Computed values

## Al2Pt2CoCrTi2 (P-4m2), Mn incorporated on the Pt sublattice (site 1 of 2), substitution level 1/8
PBEsol results
remark: doubtful
density of states within about 0.4 eV of the Fermi energy: 0.572 states/eV per atom
spin polarization near the Fermi level: 36.52 %
total magnetic moment per cell: 0.963 μB
maximum local spin moment: 1.116 μB

## Zr2TiAl3 (P63/mmc)
rev-vdW-DF2 results
density of states within about 0.4 eV of the Fermi energy: 0.963 states/eV per atom

## CuSrGe (P-6m2), neutral He at an interstitial site, 24 atoms/cell
v2-sregTM results
remark: doubtful
density of states within about 0.4 eV of the Fermi energy: 0.528 states/eV per atom

## PbSnGa6Pt4Ba4 (P1)
PBEsol results
density of states within about 0.4 eV of the Fermi energy: 0.515 states/eV per atom
alloy formation enthalpy from the Cm parent compounds Ba2Pt2Ga3Sn and Ba2Pt2Ga3Pb: 0.287 meV atom⁻¹

## Heusler TiPd2Sn (Fm-3m), Ag substituting for Pd, 1 in 16
r2SCAN results
density of states within about 0.4 eV of the Fermi energy: 0.579 states/eV per atom

## Sn2Ir (Fm-3m), Li incorporated on the Sn sublattice, substitution level 1/16
r2SCAN results
density of states within about 0.4 eV of the Fermi energy: 0.471 states/eV per atom

## AgCu3 (P4/mmm), Zn substituting for Ag, 12.5% Zn
LDA results
density of states within about 0.4 eV of the Fermi energy: 0.269 states/eV per atom

## Ni3CoGe2Si2 (Amm2)
PBEsol results
density of states within about 0.4 eV of the Fermi energy: 0.275 states/eV per atom

## Sn2Ni4Ca (I4/mcm)
HSE06 results
density of states within about 0.4 eV of the Fermi energy: 0.403 states/eV per atom

## PtNi3La2Si2Ge2 (I212121)
PBEsol results
density of states within about 0.4 eV of the Fermi energy: 0.585 states/eV per atom
alloy formation enthalpy from the P-4m2 parent compounds La2Ni3PtGe4 and La2Ni3PtSi4: 3.139 meV atom⁻¹

## NiIrZr (P21/m)
r2SCAN+rVV10 results
density of states within about 0.4 eV of the Fermi energy: 0.718 states/eV per atom

## Cu5Pd7 (C2/m)
r2SCAN-L results
density of states within about 0.4 eV of the Fermi energy: 1.039 states/eV per atom